When an SnS-type monolayer of PbGeSSe (Ge and Se above, Pb and S below) (uniform polarization reversal at fixed lattice, s is the path length over all atoms) is calculated with r2SCAN+rVV10 (remark: not checked against measurements), the ferroelectric displacement of the metal ions along armchair at s = 0.7 Å is -0.19 Å, the ferroelectric displacement of the metal ions along armchair at s = 0.83 Å is -0.28 Å and the ferroelectric displacement of the metal ions along armchair at s = 0.94 Å is -0.34 Å.